Calculations on lutetium hafnate (space group C2/m) (constrained to the La2Hf2O7 lattice) with DFT-PBEsol yield a lowest optical phonon at the zone centre (negative if imaginary) of 78.30 cm⁻¹.
With GW (G0W0 from r2SCAN), we obtain for ordered MgTe0.75Se0.25 (space group Pm-3m) a calculated band gap of 1.53 eV.
Calculations on BiOsBa2O6 (space group R-3) with AM05 (remark: not the ground state) yield a largest spin moment on one atom of 1.973 μB.
With r2SCAN+rVV10, we obtain for quartz (silicon dioxide) (space group P3221) (remark: doubtful: it includes the strain energy of another functional's geometry) a formation energy of -3.09 eV per atom. In the lab, SiO2 (P3221) shows a formation enthalpy of -911 kJ/mol (α quartz, 298.15 K).
Calculations on Au3Fe (space group I4/mmm) with DFT-PBEsol yield a formation energy of 0.14 eV per atom.
Calculations on ordered Ga0.4Al0.6P0.4Sb0.6 (space group R3m) (under an applied pressure of 1.5 GPa) with DFT (LDA) yield a volume of 24.1 Å³ per atom.
Calculations on Ru5Ta (space group Cmmm) with DFT-r2SCAN yield a volume of 14.3 Å³ per atom.
Calculations on 3R-WS2 (space group R3m) (+0.5% uniaxial strain along [11-20]) with HSE06+D3(BJ) yield a calculated smallest direct gap of 2.305 eV. As measured, unstrained WS2 (3R, R3m) has a smallest direct gap of 2.06 eV (77 K, A exciton transition energy, exciton binding not added).
Calculations on ordered Sr0.5Ca0.5TiO3 (space group Imm2) with rigid-ion Morse (force field) yield a volume of 11.7 Å³ per atom.
With rVV10, we obtain for Sn2Pb2STe2Se (space group Pm) a formation energy of -0.41 eV per atom.
Calculations on AlW2Mo3 (space group P4/mmm) with DFT-PBEsol yield a phonon-limited resistivity at 300 K of 44.2 μΩ cm.
With MS2, we obtain for MoMg3O6 (space group R3) (remark: doubtful: it includes the strain energy of another functional's geometry) a formation energy of -2.45 eV per atom.
Calculations on ordered Nb0.5Ta0.5Al (space group Cmmm) with DFT-r2SCAN (remark: doubtful) yield a mean Fermi velocity of 4.941 10⁵ m/s.
With DFT-PBEsol, we obtain for SnMg3S4 (space group P4/mmm) ([100]–[001] shear strain: +1.8%) a lowest optical phonon at the zone centre (negative if imaginary) of 65.51 cm⁻¹.
With r2SCAN+rVV10, we obtain for ordered W0.25Mo0.75Te2 (space group Imm2) (biaxially strained by +3% in the (010) plane) an energy relative to the unstrained cell of 21.37 meV/atom and a mean in-plane stress, positive in tension of 4.269 GPa.
With DFT-HSE06, we obtain for wurtzite CdO (space group P63mc) (started as wurtzite) a calculated smallest direct gap of 1.124 eV. As measured, CdO (Fm-3m) has a smallest direct gap of 2.29 eV (polycrystal, Burstein-shifted, degenerate n-type, 0.9-1.6e20 electrons per cm3, photocurrent quantum-yield spectra).